Computed values

Formula & Symmetry & Method & Result \\
\hline
SnNbF6 & C2/m & r²SCAN+rVV10 & ρ_calc 4.98 g/cm3; ΔE vs. competing phases 14 meV per atom; E_coh per atom 4.93 eV atom⁻¹ \\
Li5AsO & Ama2 & r²SCAN+rVV10 & net spin moment 0.00 μ_B/atom \\